DFT results

Within r2SCAN+U, YAcPuO6 in P-31c is found to have a Pu local moment of 2.13 μB and an O local moment of -0.08 μB.